Computed values

Formula & Symmetry & Functional & Shortest interatomic distance [Å] \\
\hline
Ge$_{2}$Bi$_{2}$Se$_{5}$ & Cm & DFT-r2SCAN & 2.523 \\
Rh5NiIn6 & P2/m & DFT-r2SCAN & 2.746 \\
CsCu2Cl2I & P21/m & DFT-HSE06 & 2.366 \\
Zr$_{3}$CoBi & P2$_{1}$/m & DFT-r2SCAN & 2.355 \\
Y2Cr2C3 & C2/m & DFT-r2SCAN & 1.881 \\
Cu$_{2}$InAlS$_{2}$Se$_{2}$ & C2 & DFT-HSE06 & 2.282 \\
Ta$_{2}$RuPt & C2/m & DFT-r2SCAN & 2.709 \\
Fr$_{2}$N$_{2}$Br & C2/m & DFT-r2SCAN & 1.166 \\
HfH$_{2}$Se$_{2}$ & C2/m & DFT-HSE06 & 0.745 \\
MgCoGa$_{2}$ & P2$_{1}$/c & DFT-r2SCAN & 2.366 \\
Au$_{3}$Sn$_{2}$Sb$_{2}$ & C2/m & DFT-PBEsol & 2.708 \\
Bi$_{2}$Ti$_{2}$O$_{7}$ & C2/m & DFT-HSE06 & 1.779 \\
Au$_{4}$AgSn & C2/m & DFT-r2SCAN & 2.928 \\
KSnH & P2$_{1}$/m & DFT-r2SCAN & 1.810 \\
Fe$_{4}$ZnGa & C2/m & DFT-r2SCAN & 2.458 \\
AuAg$_{2}$Sn$_{4}$ & C2/m & DFT-r2SCAN & 2.799 \\